{"compound": "BeCu2GeSe4", "space_group": "I-4, No. 82", "method": "r²SCAN with independent particles and HSE06's gap, where absorption reaches 1 per μm", "remark": "by direct transitions alone, 0.17 eV above the indirect gap", "photon energy at which the absorption coefficient reaches 1 μm⁻¹ [eV]": 1.70}
{"compound": "BLaN2", "space_group": "P-1, No. 2", "system": "gap: HSE06, wavelength: 589, thickness: 500", "method": "r²SCAN with independent particles and HSE06's gap, where absorption reaches 1 per μm", "remark": "by direct transitions alone, 0.24 eV above the indirect gap", "photon energy at which the absorption coefficient reaches 1 μm⁻¹ [eV]": 3.49}
{"compound": "AgFe2Mo3O12", "space_group": "P-1, No. 2", "system": "gap: HSE06, wavelength: 589, thickness: 30", "method": "r²SCAN+U with independent particles and HSE06's gap, where absorption reaches 1 per μm", "photon energy at which the absorption coefficient reaches 1 μm⁻¹ [eV]": 1.23}
{"compound": "chalcopyrite AgGaS2", "method": "r²SCAN+rVV10 with independent particles and HSE06's gap, where absorption reaches 1 per μm", "photon energy at which the absorption coefficient reaches 1 μm⁻¹ [eV]": 2.43}
{"compound": "Ca2NbO6Tm", "space_group": "Imm2, No. 44", "system": "gap: HSE06, wavelength: 193, thickness: 500", "method": "r²SCAN with independent particles and HSE06's gap, where absorption reaches 1 per μm", "remark": "by direct transitions alone, 0.53 eV above the indirect gap", "photon energy at which the absorption coefficient reaches 1 μm⁻¹ [eV]": 5.11}
{"compound": "O6Sc3Y", "space_group": "P21/m, No. 11", "method": "an independent-particle absorption spectrum (r²SCAN, shifted to HSE06's gap)", "remark": "0.76 eV above the gap", "photon energy at which the absorption coefficient reaches 1 μm⁻¹ [eV]": 5.03}
{"compound": "Bi4O7", "space_group": "P-1, No. 2", "method": "r²SCAN with independent particles and HSE06's gap, where absorption reaches 1 per μm", "remark": "by direct transitions alone, 0.21 eV above the indirect gap", "photon energy at which the absorption coefficient reaches 1 μm⁻¹ [eV]": 2.61}
{"compound": "wurtzite-stannite CdCu2Se4Si", "system": "gap: own, wavelength: 589, thickness: 500", "method": "r²SCAN with independent particles and r²SCANh's gap, where absorption reaches 1 per μm", "photon energy at which the absorption coefficient reaches 1 μm⁻¹ [eV]": 1.64}
{"compound": "Bi2MgO6Sn", "space_group": "R3, No. 146", "system": "gap: HSE06, wavelength: 589, thickness: 500", "method": "r²SCAN with independent particles and HSE06's gap, where absorption reaches 1 per μm", "remark": "by direct transitions alone, 0.22 eV above the indirect gap", "photon energy at which the absorption coefficient reaches 1 μm⁻¹ [eV]": 4.57}
{"compound": "Pb(C3H2O2N3)Br·H2O", "space_group": "Pna21", "method": "r²SCAN with independent particles and HSE06's gap, where absorption reaches 1 per μm", "photon energy at which the absorption coefficient reaches 1 μm⁻¹ [eV]": 4.54}
{"compound": "H6Mg2Os", "space_group": "Fm-3m, No. 225", "method": "r²SCAN with independent particles and HSE06's gap, where absorption reaches 1 per μm", "remark": "0.61 eV above the gap", "photon energy at which the absorption coefficient reaches 1 μm⁻¹ [eV]": 5.27}
{"compound": "BaIn2Sb4", "space_group": "Pnma, No. 62", "method": "an independent-particle absorption spectrum (r²SCAN+rVV10, shifted to HSE06's gap)", "remark": "by direct transitions alone, 0.32 eV above the indirect gap", "photon energy at which the absorption coefficient reaches 1 μm⁻¹ [eV]": 0.88}
{"compound": "CdP2Sr2", "space_group": "Cmc21, No. 36", "method": "r²SCAN with independent particles and HSE06's gap, where absorption reaches 1 per μm", "photon energy at which the absorption coefficient reaches 1 μm⁻¹ [eV]": 1.83}
{"compound": "O7Sc2Ti2", "space_group": "C2/m, No. 12", "system": "gap: HSE06, wavelength: 589, thickness: 500", "method": "r²SCAN with independent particles and HSE06's gap, where absorption reaches 1 per μm", "remark": "by direct transitions alone, 0.16 eV above the indirect gap", "photon energy at which the absorption coefficient reaches 1 μm⁻¹ [eV]": 5.67}
{"compound": "Bi2O3", "space_group": "Pccn, No. 56", "method": "r²SCAN with independent particles and HSE06's gap, where absorption reaches 1 per μm", "remark": "0.57 eV above the gap", "photon energy at which the absorption coefficient reaches 1 μm⁻¹ [eV]": 3.76}
{"compound": "MgZn3Te4", "space_group": "I-42m", "system": "gap: own, wavelength: 589, thickness: 500", "method": "r²SCAN with independent particles and r²SCANh's gap, where absorption reaches 1 per μm", "photon energy at which the absorption coefficient reaches 1 μm⁻¹ [eV]": 2.56}
{"compound": "Al10O16Zn", "space_group": "R3m, No. 160", "method": "r²SCAN with independent particles and HSE06's gap, where absorption reaches 1 per μm", "remark": "by direct transitions alone, 0.19 eV above the indirect gap", "photon energy at which the absorption coefficient reaches 1 μm⁻¹ [eV]": 6.62}
{"compound": "zircon-type GdO4V", "method": "r²SCAN+U with independent particles and r²SCAN+U's gap, where absorption reaches 1 per μm", "photon energy at which the absorption coefficient reaches 1 μm⁻¹ [eV]": 3.67}
{"compound": "NaSbTe2", "space_group": "R-3m", "method": "r²SCAN with independent particles and HSE06's gap, where absorption reaches 1 per μm", "remark": "by direct transitions alone, 0.33 eV above the indirect gap", "photon energy at which the absorption coefficient reaches 1 μm⁻¹ [eV]": 1.53}
{"compound": "CaFe2O4-type CaGa2O4", "system": "gap: HSE06, wavelength: 589, thickness: 500", "method": "r²SCAN with independent particles and HSE06's gap, where absorption reaches 1 per μm", "remark": "by direct transitions alone, 0.17 eV above the indirect gap", "photon energy at which the absorption coefficient reaches 1 μm⁻¹ [eV]": 5.50}
{"compound": "Ca2Hf3O8", "space_group": "C2/m, No. 12", "system": "gap: HSE06, wavelength: 589, thickness: 500", "method": "r²SCAN with independent particles and HSE06's gap, where absorption reaches 1 per μm", "remark": "by direct transitions alone, 0.45 eV above the indirect gap", "photon energy at which the absorption coefficient reaches 1 μm⁻¹ [eV]": 6.29}
{"compound": "AsCaLi", "space_group": "Pnma, No. 62", "method": "an independent-particle absorption spectrum (r²SCAN, shifted to HSE06's gap)", "remark": "0.54 eV above the gap", "photon energy at which the absorption coefficient reaches 1 μm⁻¹ [eV]": 2.37}
{"compound": "Al2AsCuSe2", "space_group": "I-4m2, No. 119", "method": "r²SCAN with independent particles and HSE06's gap, where absorption reaches 1 per μm", "photon energy at which the absorption coefficient reaches 1 μm⁻¹ [eV]": 1.95}
{"compound": "barite-type BaO4Se", "method": "r²SCAN with independent particles and HSE06's gap, where absorption reaches 1 per μm", "remark": "0.58 eV above the gap", "photon energy at which the absorption coefficient reaches 1 μm⁻¹ [eV]": 6.97}